At the DFT-r2SCAN level, Co substituting for Si in Cu2SiS3 (Cmc21) (25% Co) (remark: doubtful: the moment doesn't fit the electron count, so bands are partly filled on this k-mesh) shows a net spin magnetization integrated over the cell of 1.81 μB and a highest spin moment of any atom of 2.025 μB.
According to DFT-PBEsol, monoclinic CaLaAgSe3 (P2_1/m, #11) (remark: doubtful) has an orientationally averaged effective hole mass (harmonic average) of 0.862 m0.
At the WC level, infinite-layer barium cuprate shows a computed energy gap of 0.0 eV.
At the DFT-HSE06 level, cobalt substituting for iridium (Co_Ir) in rhombohedral Ba6IrPt2 (R-3, #148) (1 of 4 replaced) shows a substitution energy E_sub of 2.4 eV.
At the DFT-PBEsol level, a neutral missing aluminum atom (v_Al) (site 1 of 7) in rhombohedral Al7P3As4 (R3m, #160) (supercell of 56 atoms) (remark: doubtful: the moment doesn't fit the electron count, so bands are partly filled on this k-mesh) shows a computed maximum gap around the Fermi energy of 0.698 eV and a computed E_gap (HOMO-LUMO) of 0.000 eV.
According to DFT-HSE06, the (0001) surface of AsTe2 (P-3m1) (10.9 Å film) has a WF of 5.3 eV.
According to DFT-r2SCAN, rhombohedral Co2PtNi3 (R-3m, #166) has a net magnetization of 1.1 μ_B/atom.
According to DFT-PBEsol, orthorhombic Zr8Au4ZnHg3 (Immm, #71) has a D_calc of 11.72 g/cm^3, a ⟨dNN⟩ of 2.963 Å, a lattice constant a of 6.109 Å, a unit-cell edge length b of 8.359 Å, a unit cell dimension c of 12.12 Å and a mean separation ⟨d⟩ between zinc and its 12 closest neighbors of 2.978 Å.
According to DFT-PBEsol, tetragonal Ti4Ru5Ge (P4/mmm, #123) has a stiffness matrix element C44 of 87.73 GPa, a νH of 0.294, a longitudinal sound velocity vl (polycrystalline) of 6.513 km s⁻¹, a transverse acoustic velocity vT in polycrystalline form of 3.519 km s⁻¹ and a Debye characteristic temperature from elastic data of 485.4 K.
According to r²SCAN+SOC, a neutral missing tin atom (v_Sn) (12-fold site) in tetragonal LaRhSn5 (P4/mmm, #123) (28-atom cell, μi = μi(pure element)) (remark: doubtful: it includes the strain energy of another functional's geometry) has a defect formation energy of 0.1 eV.
At the DFT-HSE06 level, a neutral C vacancy in V3C (Pmmn) (32-atom cell) shows an average DOS within approximately ±0.4 eV of the Fermi level of 0.479 states/eV per atom.
According to GAM, gold substituting for palladium (Au_Pd) (site 2 of 4) in tetragonal NbPd9Al2 (P4/mmm, #123) (1 of 36 replaced) (remark: doubtful) has an average DOS within approximately ±0.4 eV of the Fermi level of 0.366 states/eV per atom.